[LDA] cubic strontium nickel tungstate: magnetic moment per atom = 0.20 Bohr magnetons per atom
[RPBE] MnFeNi6 (Cmmm), +3% biaxial strain in the (001) plane: magnetic moment per atom = 1.26 Bohr magnetons per atom